Simulation summary

compound; space group; system; functional; remark; result
alpha-Al₂O₃; R3̄c, No. 167; defect pair of H at an interstitial site and F incorporated on the O sublattice, charge -1, spin 1/2, about C1 symmetry, nucleus: H with 1 Al at 1.58 Å, part of the defect, 2.17 Å from the atom with the most spin; HSE06; this charge is never the stable one; "isotropic ¹H hyperfine coupling a 49.8 MHz; axial ¹H hyperfine coupling b (A∥ = a + 2b) 14.3 MHz; net spin on the atom (in its Voronoi cell) 0.143 electrons; net s spin on the atom (in its PAW sphere) 0.013 electrons; net p spin on the atom (in its PAW sphere) 0.007 electrons"
anatase TiO₂; I4₁/amd, No. 141; Li incorporated on the Ti sublattice; r2SCAN; this charge state isn't settled; "distance from the Li atom to its nearest neighbour, O (charge +2) 1.79 Å; displacement of the Li atom from the lattice site (charge +2) 0.42 Å; distance from the Li atom to its nearest neighbour, O (charge +1) 1.80 Å; displacement of the Li atom from the lattice site (charge +1) 0.38 Å; distance from the Li atom to its nearest neighbour, O (charge 0) 1.83 Å; displacement of the Li atom from the lattice site (charge 0) 0.51 Å"
first TS on the Si-N cleavage pathway for OH⁻ attack on the silicon nitride model cluster Si(OH)₃-NH₂ (solvent: water); -; "no further explicit waters, etchant at 1 mol/L, associative path; at this point: Si-O forms"; B3LYP-D4/C-PCM; -; "Si-N distance (bond to the leaving group) 1.898 Å; magnitude of the imaginary frequency 178 cm-1; Si-O distance (forming bond) 2.517 Å; angle between the forming bond and the bond to the leaving group 159 degrees"
interstitial H in amorphous Ga-Zn-O with an Ga/Zn atomic ratio of 5/1; -; defect charge +1, hydroxyl bridging Ga and Zn via its O, with bonds of 1.85 and 2.01 Å respectively, H to next O 2.33 Å; r2SCAN; "a learned potential made the glass; this method's wavenumbers just missed their lab check"; "harmonic O-H stretch wavenumber 3717 cm-1; O-H bond length 0.966 Å; Bader charge of H 0.61 e"
otherwise H-covered In0.25Ga0.75N(0001); -; "reaction NH3(g) + CH3* → NH2* + CH4(g) (exchange with a surface group; the molecule's H atom bonds to the surface group's C atom, and the rest of the molecule stays on the surface) at a surface Ga atom, H on three top atoms in four, a neighbouring Ga bears H, 1.11 nm² cell"; rev-vdW-DF2//r²SCAN+rVV10; "not checked against measurements; one random arrangement of the alloy"; "adsorption energy before reaction (negative if bound) -1.55 eV; reaction energy (from the separated reactants to the separated products) -0.37 eV; reaction energy (from the separated reactants to the adsorbed products, before desorption) -0.57 eV; desorption energy of the gaseous product 0.20 eV"
pristine Mo(110); -; "Mo(CO)6 adsorbed on a full inhibitor layer of (dimethylamino)trimethylsilane (bound by SiMe3(NMe2) → SiC5H14N* + ½ H2; 2.0 per nm²), 1.54 nm² surface unit cell, gas-phase pressure of 10 Pa"; transition-state theory on rev-vdW-DF2//r²SCAN+rVV10; "not checked against measurements; it binds more strongly between the inhibitors; its electronic state is in doubt; with estimated vibrations"; log10 of the equilibrium fractional coverage by the intact molecule, ignoring reactions (250 °C) -10.9
Ga; Cmcm; (111) top surface, current in that plane and perpendicular to [1-10], single crystal with fully diffuse surfaces; r²SCAN + a Boltzmann size-effect model; "not checked against measurements; the lattice has imaginary phonons at 295 K in one or more functionals"; "square-wire resistivity at 295 K (5 nm wide) 23.7 μΩ cm; square-wire resistivity at 295 K (10 nm wide) 16.3 μΩ cm; square-wire resistivity at 295 K (20 nm wide) 12.6 μΩ cm"
amorphous SiO₂ surface at a coverage of 4.1 OH per nm²; -; "C atom (in C4H12NSi; bonded to 3 H and N; one of 2 alike) of the adsorbed product of the step O-H* + SiMe2(NMe2)2 → O-SiMe2(NMe2)* + HNMe2, coverage = 0.69/nm2"; HSE06 ΔSCF on r²SCAN+rVV10 geometries; "not checked against measurements; one small patch, and a learned potential made the glass; the surface is metastable, as it has a lower form; the product may have lower forms"; core-level C 1s binding-energy shift (relative to C bonded to 3 H and N in gaseous SiMe2(NMe2)2) 0.26 eV